amorphous Ge42Sb14Te44 by r²SCAN with HSE06's shift (remark: a learned potential made the glass) → RI at 1550 nm 4.927